GGA-PBE predicts that a neutral Hf vacancy in HfN (P63/mmc) (36-atom cell, Hf-rich) (remark: doubtful: it includes the strain energy of another functional's geometry) has an E_f of 3.47 eV.
PET-MAD-S 1.6 (machine-learned potential) gives a neutral lattice vacancy in fcc Cu (27-atom cell, chemical potentials of the pure elements) an E_f of 1.20 eV. In experiments on Cu (Fm-3m), the vacancy formation energy is 1.31 eV (monovacancy formation enthalpy, positron annihilation).
PET-OMat-S (machine-learned potential) predicts that a neutral Co-on-Al antisite (14-fold site) in RuCo3Al4 (P4/mmm) (32-atom cell, from the pure elements) has an E_f of 1.74 eV.
r²SCAN gives neutral antisite Cd on the Zn sublattice in Zn3CdCl8 (R-3m) (24-atom cell, chemical potentials of the pure elements) (remark: doubtful: it includes the strain energy of another functional's geometry) an E_f of 0.10 eV.
PET-OMat-S (machine-learned potential) predicts that neutral antisite Al on the Ga sublattice in GaAlNP (P3m1) (36-atom cell, chemical potentials of the pure elements) has an E_f of -1.21 eV.
RPBE predicts that neutral antisite As on the Ga sublattice (site 1 of 2) in Ga3AlN2As2 (Cmm2) (32-atom cell, chemical potentials of the pure elements) (remark: doubtful: it includes the strain energy of another functional's geometry) has an E_f of 1.47 eV.
GGA-PBEsol gives a neutral missing In atom in InAlNSb (P3m1) (36-atom cell, chemical potentials of the pure elements) an E_f of 0.86 eV.
GGA-PBE predicts that a neutral missing Li atom (next to 4 Li and 4 Sn) in Li5Sn2 (R-3m) (supercell of 28 atoms, under tin-rich conditions) (remark: doubtful) has an E_f of 0.24 eV.
GGA-PBE gives a neutral H interstitial defect in Zn2SSe (R3m) (28-atom cell, chemical potentials of the pure elements) an E_f of 2.07 eV.
PBE+D3(BJ) predicts that a neutral S-on-Pt antisite (site 1 of 3) in Pt3SSe5 (P3m1) (36-atom cell, from the pure elements) has an E_f of 1.95 eV.
GGA-PBE predicts that neutral interstitial Ga in In2GaAlO6 (P-6m2) (30-atom cell, chemical potentials of the pure elements) has an E_f of 4.43 eV.
GGA-PBEsol gives a neutral C interstitial defect in CaF2-type PtAl2 (supercell of 24 atoms, under platinum-rich conditions) an E_f of 2.94 eV.
r²SCAN predicts that neutral antisite Y on the Ta sublattice in M'-type YTaO4 (24-atom cell, chemical potentials of the pure elements) has an E_f of 4.19 eV.
GGA-PBE gives a neutral O vacancy (site 2 of 4) in SrPbTi2O6 (Amm2) (30-atom cell, from the pure elements) (remark: doubtful: it includes the strain energy of another functional's geometry) an E_f of 4.62 eV.
DFT-LDA predicts that a neutral missing Ti atom in TiNiSi2 (P4/mmm) (32-atom cell, chemical potentials of the pure elements) (remark: doubtful: it includes the strain energy of another functional's geometry) has an E_f of 1.93 eV.
MACE-MPA-0 (machine-learned potential) gives a neutral missing O atom (site 1 of 2) in Mg2TiGeO6 (R3) (40-atom cell, chemical potentials of the pure elements) an E_f of 4.64 eV.
GGA-PBEsol predicts that neutral antisite Ru on the Al sublattice in NbRu2Al (Fm-3m) (32-atom cell, chemical potentials of the pure elements) (remark: doubtful: it includes the strain energy of another functional's geometry) has an E_f of 3.33 eV.
PBE+D3(BJ) gives a neutral Zn interstitial in MgZn5O6 (P3m1) (36-atom cell, from the pure elements) (remark: doubtful: it includes the strain energy of another functional's geometry) an E_f of 3.11 eV.
PET-OMat-S (machine-learned potential) gives a neutral B interstitial defect in α-WSi2 (supercell of 27 atoms, under tungsten-rich conditions) an E_f of 2.53 eV.
PBE+D3(BJ) predicts that a neutral missing S atom (site 1 of 4) in NbMo3S8 (P-6m2) (36-atom cell, chemical potentials of the pure elements) has an E_f of 3.34 eV.
PET-OMat-S (machine-learned potential) gives a neutral missing Zn atom in Zn4TeSe3 (P-43m) (32-atom cell, chemical potentials of the pure elements) an E_f of 2.65 eV.
GGA-PBEsol predicts that a neutral missing Li atom in LiSrTiH6 (F-43m) (36-atom cell, chemical potentials of the pure elements) has an E_f of 2.23 eV.
GGA-PBEsol predicts that a neutral Si vacancy in Ge4Si (C2/m) (30-atom cell, Ge-rich) has an E_f of 2.68 eV.
DFT-LDA gives a neutral Si interstitial in Ti2CoNiSi8 (Cmmm) (24-atom cell, from the pure elements) (remark: doubtful: it includes the strain energy of another functional's geometry) an E_f of -0.41 eV.
MACE-MPA-0 (machine-learned potential) gives a neutral H interstitial defect in Sn3GeO8 (Cmmm) (24-atom cell, chemical potentials of the pure elements) an E_f of 0.03 eV.
PET-OMat-S (machine-learned potential) gives a neutral missing N atom (site 4 of 4) in GeSi2N4 (P2_1/m) (28-atom cell, chemical potentials of the pure elements) an E_f of 4.02 eV.
LAK gives a neutral missing Te atom (site 2 of 6) in Bi5SbTe9 (Cm) (30-atom cell, chemical potentials of the pure elements) (remark: doubtful: it includes the strain energy of another functional's geometry) an E_f of 1.01 eV.
DFT-LDA gives a neutral N vacancy (site 3 of 4) in Ti8N5 (P-4m2) (26-atom cell, Ti-rich) (remark: doubtful: it includes the strain energy of another functional's geometry) an E_f of 0.47 eV.
GGA-PBE predicts that a neutral missing P atom in Al2AsP (P3m1) (36-atom cell, chemical potentials of the pure elements) has an E_f of 4.04 eV.
PET-OMat-S (machine-learned potential) predicts that a neutral missing Ti atom in TiSnS2Te2 (P3m1) (24-atom cell, chemical potentials of the pure elements) (remark: doubtful: it includes the strain energy of another functional's geometry) has an E_f of 3.59 eV.
GGA-PBEsol gives neutral antisite Al on the Hf sublattice in MgZn2-type HfAl2 (supercell of 36 atoms, under hafnium-rich conditions) an E_f of 2.57 eV.
GGA-PBEsol predicts that a neutral missing O atom (site 2 of 4) in LiNiP2O7 (C2) (33-atom cell, chemical potentials of the pure elements) has an E_f of 1.34 eV.